Within HSE06, NbCoGa$_2$ in P4/mmm (uniaxially strained by -3% along [100]) is found to have a cell volume per atom of 14.0 Å^3/atom.
CoAuIn$_3$ in P3m1 was studied in r²SCAN, where its DOS within ~0.2 eV of E$_F$ equals 0.321 states/eV per atom, its polarization-averaged intraband plasma energy equals 4.202 eV, its intraband plasma energy for polarisation parallel to the basal plane equals 4.629 eV, its c-axis Drude plasma frequency equals 3.179 eV, its bulk resistivity × MFP, directional mean equals 19.35 10⁻¹⁶ Ω m² and its ρλ perpendicular to the c-axis equals 16.12 10⁻¹⁶ Ω m².
TlMnF$_6$ in R$\bar{3}$ (at the lattice parameters of TlCoF$_6$) was studied in PBEsol, where its minimum optical phonon frequency ω$_{min}$ at the Γ point (imaginary modes negative) equals 84.51 cm⁻¹.
Experiment gives unstrained TaC (fcc, Fm-3m) a resistivity of 30 μΩ cm (293 K). Within PBEsol, B1 tantalum carbide (under biaxial strain of -1.6% in the (110) plane) is found to have an intrinsic resistivity at 300 K of 13.5 μΩ·cm.
ZnCd5Se2Te4 in P3m1 was studied in TM (remark: doubtful: the cell isn't fully relaxed), where its theoretical lowest direct band-gap energy E$_{dir}$ equals 0.572 eV.
ZrNBr in Pmmn was studied in LDA, where its theoretical band-gap energy equals 1.71 eV.
SrY$_2$F$_8$ in C2/m (-1.5% strain along [001], no Poisson relaxation) was studied in PBEsol, where its minimum optical phonon frequency ω$_{min}$ at the Γ point (imaginary modes negative) equals 14.45 cm⁻¹, its orientationally averaged electronic relative permittivity ε$_r$,∞ equals 2.583 and its long-wavelength refractive index n$_∞$ averaged over polarisation directions equals 1.607.
YZn$_3$Ni$_2$ in Cmmm was studied in PET-OMat-S (machine-learned potential) (remark: without LO-TO splitting), where its highest-frequency Γ mode without LO–TO splitting equals 271 cm⁻¹.